amorphous InGaZnO4, Zn atom (neighbours O at 1.94, 2.04 and 2.10 Å; H at 1.66 Å; nearest metal Ga at 3.00 Å; 1.59 Å from the defect) at an O vacancy holding one H (charge -1; as H on metal; the missing O was bonded to 2 In and 2 Zn; nearest metals Zn at 1.6 Å, Zn at 2.2 Å, In at 2.3 Å, In at 2.6 Å and Zn at 3.1 Å); LAK ΔSCF on r2SCAN geometries (remark: not checked against measurements; a learned potential made the glass; it may ionize in a larger cell; metals trap two of the electrons, and in HSE06 such forms are almost never as stable as charge +1; includes a lasting rearrangement of the glass; without the cell's charged background, about 0.2 eV higher per unit of positive charge); core-level Zn 2p binding-energy shift (relative to its element's mean in the defect-free film): 0.53 eV